DFT results

1. C54-TiSi2, antisite Ti on the Si sublattice: r2SCAN (remark: not checked against measurements) relaxation volume 5.7 Å³, slope of the formation energy with tensile biaxial strain in the (001) plane -29 meV/%, slope of the formation energy with tensile strain under uniaxial stress along [100] -25 meV/%
2. fourth transition state in the aqueous cleavage of the Si-Si bond of SiH(NH2)2-SiH3 (a cluster model of silicon-rich nitride) by HF2⁻, 3 further explicit waters, etchant at 1 mol/L, associative path; at this point: H transfer: B3LYP-D4/C-PCM Si-Si distance (bond to the leaving group) 4.573 Å, magnitude of the imaginary frequency 1392 cm-1